| crystal | space group | method | workfunction [eV] |
|---|---|---|---|
| (013)-oriented orthorhombic Ta2Si surface | #70 | DFT-r2SCAN | 4.4 |
| (021)-oriented orthorhombic Fe2Y5Te2 surface | #63 | DFT-r2SCAN | 2.8 |